First-principles data

LDA run on SnSe (tin monoselenide) in No. 11 (remark: doubtful: the gap is so narrow that the bands may be crossed or inverted) finished: calculated smallest direct gap = 0.451 eV; vs expt.: SnSe (Pnma): smallest direct gap 1.3 eV (bulk)
LDA run on HfS (hafnium monosulfide) in No. 109, (100) facet, 11.8-Å-thick slab (remark: doubtful: the gap is so narrow that the bands may be crossed or inverted) finished: calculated smallest direct gap = 0.154 eV
HISS run on (110) CaPtAs surface in No. 26, 7.8-Å-thick slab finished: calculated smallest direct gap = 0.608 eV
HSE06 run on Pb4SnSSe4 in R3m, (11-20) surface, 8.5 Å film finished: calculated smallest direct gap = 1.649 eV
r2SCAN run on KMnO₄ (potassium permanganate), film with its surfaces parallel to the (001) planes, approximately 11 Å thick, with S on the outermost O sites finished: calculated smallest direct gap = 0.830 eV
LDA run on (010) In₂AlNP₂ surface in No. 44, 9.8-Å-thick slab (remark: doubtful: the gap is so narrow that the bands may be crossed or inverted) finished: calculated smallest direct gap = 0.038 eV
HSE06 run on Cu₂CdSiSSe₃ in No. 8 finished: calculated smallest direct gap = 1.752 eV
HISS+SOC run on (001) SrSnF₆ surface in No. 225, 13.1-Å-thick slab finished: calculated smallest direct gap = 8.666 eV
HISS run on SrAuSbSe3 in P21/m, (010) surface, 6.0 Å film finished: calculated smallest direct gap = 1.653 eV
GW (G0W0@HSE06) run on AlAsSiS in P3m1 finished: calculated smallest direct gap = 3.227 eV
HSE06 run on CsRbBr2F2 in I4mm, (110) surface, 11.8 Å film finished: calculated smallest direct gap = 3.990 eV
HISS run on (101̄0) UBi₂O₆ surface in No. 164, 10.0-Å-thick slab finished: calculated smallest direct gap = 3.664 eV
HSE12s run on YAl3O6 in C2/c finished: calculated smallest direct gap = 6.921 eV
rVV10 run on ScNbCo₂Sb₂ in No. 31 finished: calculated smallest direct gap = 0.922 eV
N12-SX run on KZnP, film with its surfaces parallel to the (112̄0) planes, approximately 8 Å thick, with Rb on the outermost K sites finished: calculated smallest direct gap = 2.106 eV
HSE06 run on RuB (ruthenium monoboride) in No. 109, (110) facet, 4.0-Å-thick slab finished: calculated smallest direct gap = 0.242 eV